DFT results

Calculations on substitutional Ru on the Al site at the Σ3 (112)[1-10] symmetric tilt grain boundary of CsCl-type RhAl (area per solute atom of 0.87 nm²) with r2SCAN (remark: not checked against measurements; a lower, rearranged form isn't counted) yield a min E_seg vs. substitutional solute in bulk RhAl (E_seg < 0: segregation favored) of -0.92 eV.